DFT results

When substitutional Ge on the Si site (Ge_Si) in beta-silicon nitride (charge -1, spin 1/2, about Cs symmetry, nucleus: N with 2 Si at 1.70 Å and 1 Ge at 1.88 Å, 1.88 Å from the atom with the most spin) is calculated with r2SCAN on HSE06 geometries (remark: this charge is never the stable one), the ¹⁴N NQCC is -2.47 MHz and the Voronoi atomic spin population ρ is 0.035 electrons.